Formula; Symmetry; System; Method; Remark; Result
amorphous In-Ga oxide (In:Ga = 1:5); -; O atom (bonded to 1 In and 2 Ga at 1.84 to 2.18 Å), defect-free, quenched sample 3; HSE06 on r2SCAN geometries; "such values missed their lab check; a learned potential made the glass"; ¹⁷O NMR quadrupolar coupling parameter C_Q -5.71 MHz
α-aluminum oxide; R-3c; substitutional magnesium on the aluminum site next to substitutional germanium on the aluminum site, charge 0, atom: O with 2 Al at 1.84 to 1.88 Å, 1 Ge at 1.92 Å and 1 Mg at 2.13 Å, 1.9 Å from the defect; r2SCAN ΔSCF; such values missed their lab check; "ΔE_B(O 1s) relative to the perfect crystal 0.01 eV; initial-state O 1s binding-energy shift with respect to the pristine crystal 0.22 eV; screening contribution to the O 1s binding-energy shift with respect to the pristine crystal -0.21 eV"
reaction AlCpI* → Al(Cp)* + I* on Al/Cu-terminated η2-CuAl(001) (axes b < c < a); -; -; optB88-vdW//rev-vdW-DF2; "this method puts whole depositions too far uphill; an adsorbate has partly split"; energy of reaction with all species adsorbed separately -0.02 eV
hexagonal La2O3 with a bare (0001) surface; -; Mo atom (bonded to 6 C) of intact adsorbed Mo(CO)6, 0.83 nm⁻² coverage; HSE06 ΔSCF on r2SCAN+rVV10 geometries; "its lab check passed, but had no case like this; its calibration, in a metal, may not carry over; a bond of the surface opens; a little less sure, as it converged slowly; less sure for a transition metal in a compound"; Mo 3d5/2 core-level binding energy (CLBE, from the surface's pre-adsorption vacuum level, aligned to one measured peak) 232.77 eV
amorphous indium gallium zinc oxide with an atomic ratio of In:Ga:Zn = 5:1:6; -; "Ga atom (bonded to 5 O; to 4 O without the defect; 3.31 Å from the defect) at an O vacancy (charge +2; the missing O was bonded to 2 In and 2 Zn; nearest metals Zn at 2.2 Å, In at 2.2 Å, Zn at 2.6 Å, In at 2.6 Å and Ga at 3.3 Å)"; r²SCAN; "such values missed their lab check; a learned potential made the glass"; "C_Q(⁷¹Ga) -12.9 MHz; electric field gradient asymmetry parameter 0.13"
hydroxylated (101) face of α-cristobalite (SiO2) bearing 4.9 Q³ silanols per nm²; -; "etch step (*O)3SiF + H2O(g) → (*O)2SiF(OH) + *OH (H2O breaking the Si-O back bond; biaxially strained by -2%), 1.57 nm² supercell"; RPBE//r2SCAN+rVV10; not checked against measurements; "initial-state adsorption energy E_ad (negative for binding) -0.35 eV; reaction energy ΔE_r (product relative to isolated reactants) 0.39 eV; ΔE_rxn (separated reactants → product, best site found) 0.25 eV"
wurtzite beryllium oxide; -; substitutional carbon on the beryllium site, relaxed off-site C, interstitial–vacancy-like configuration, defect charge -2; GGA-PBEsol; -; "C self-force constant along the softest principal axis 8.4 eV/Å²; on-site force constant of C along the intermediate principal axis 29.2 eV/Å²; largest eigenvalue of the on-site force-constant matrix of C 67.1 eV/Å²"
Al(iPr-amd) adsorbed on Al-terminated NiAl(100); -; iPr-amd: N,N'-diisopropylacetamidinate; rev-vdW-DF2; -; "shortest Al-Al bond length at the adsorbate/surface interface 2.50 angstrom; closest C(ads)–Al(surf) contact 2.13 angstrom; closest N(ads)–Al(surf) contact 2.01 angstrom; longest C-C bond length in the adsorbate 1.54 angstrom; d(Al–N) in the adsorbate 2.00 angstrom; longest C–N bond in the adsorbed species 1.53 angstrom"
amorphous In-Zn oxide (In:Zn = 1:3); -; "O atom (bonded to 4 Zn; 3.59 Å from the defect) at an O vacancy (charge 0; the missing O was bonded to 2 In and 2 Zn; nearest metals In at 1.5 Å, In at 2.0 Å, Zn at 2.5 Å, Zn at 2.9 Å and Zn at 3.0 Å)"; HSE06 on r2SCAN geometries; "such values missed their lab check; a learned potential made the glass; includes a lasting rearrangement of the glass"; ¹⁷O NMR quadrupolar coupling parameter C_Q 2.03 MHz
Zr2Al2O7 in non-crystalline form; -; reaction Zr-O + HBr → Zr-Br + H-O of one molecule with one Zr-O bond, selected Zr–O bond, r = 2.17 Å, low TS and product energy, Zr (attacked) bound to 7 O, O (leaving) bound to 1 Al and 2 Zr at 99° and 138° to the bond; rev-vdW-DF2 on r2SCAN+rVV10 geometries; "the same calculation in r2SCAN+rVV10 missed its lab check on reaction energies; a learned potential made the glass; other bonds change too; the search is unsure in glasses with a metal; the molecule falls apart with no barrier; the attacked bond doesn't fully break"; reaction energy relative to the gas-phase molecule and the pristine glass (negative = exothermic) 0.25 eV
diamond-cubic germanium; -; carbon substitutional next to a bismuth substitutional, total magnetization (μB): 0 for q = +1, 1 for q = 0; HISS; "from an extrapolated curve; such values missed their lab check"; "energy released on relaxing charge state 0 from the equilibrium geometry of charge state +1 to its own 0.29 eV; mean number of phonons emitted (Huang–Rhys factor) on relaxing in charge state 0 from the charge +1 geometry 21"
reaction Rh(acac)(cod)* → Rh(cod)* + acac* on Rh(211); -; acac: acetylacetonate, cod: 1,5-cyclooctadiene; rev-vdW-DF2; the barrier may be too low, as DFT didn't follow the whole path; "TS Rh···O distance (bond cleavage) 3.16 angstrom; magnitude of the TS imaginary frequency with the slab atoms held fixed 28 cm^-1; net adsorbate charge at the transition state from Bader analysis -0.60 e; ZPVE correction to the forward barrier height 0.00 eV"
HZO; P2_1; substitutional manganese on the zirconium site, alloy with ordered site occupancies; HSE; this method missed its lab check; lowest stable charge state -2 e
an N vacancy near the interface of SiO2 on the polar faces of Al0.25Ga0.75N; -; 0.7 Å into the Al0.25Ga0.75N from interface 2, the N face, (000-1), of Al0.25Ga0.75N against SiO2, at a site bonded to 1 Al + 2 Ga + 1 Si; HSE; "one site in one model; the defect moves or rebonds away from this site; this method missed its lab check"; 29Si isotropic hyperfine interaction at the main spin-bearing atom, charge state 0 -679.3 MHz
bare (0001)-oriented cobalt surface; -; ordered monolayer of the phosphonic acid C10H6F17O3P (R-PO(OH)2 → RPO3H* + ½ H2, R = 1H,1H,2H,2H-perfluorodecyl), 2-molecule cell, 3.81 molecules/nm²; optB88-vdW on rev-vdW-DF2 geometries; "not checked against measurements; noisy by about 0.05 eV"; φ (uncoated substrate) 5.24 eV
monoclinic zirconium dioxide; -; substitutional nitrogen on the oxygen site next to substitutional chlorine on the oxygen site, charge -1, spin 1/2, on the O site with 4 Zr at a mean 2.21 Å and the O site with 3 Zr at a mean 2.09 Å, about C1 symmetry, nucleus: Cl with 3 Zr at 2.42 to 2.63 Å, 2 O at 2.63 to 2.69 Å and 1 N at 2.70 Å, part of the defect, 2.42 Å from the atom with the most spin; HSE; "the isotropic part lacks core polarization; in a test radical the isotropic part was over 25% off the all-electron value"; "isotropic hyperfine parameter A_iso of chlorine-35 -3.12 MHz; axial part b of the chlorine-35 hyperfine interaction (where A∥ = a + 2b) -0.39 MHz"